| Formula | Functional | Volume per atom [A^3/atom] |
|---|---|---|
| o-BH₄Li | MACE-MPA-0 (a learned potential that was trained on PBE), at its own relaxed structure and not DFT's | 9.5 |
| double perovskite AlCa₂NbO₆ | revPBE+D3 | 11.1 |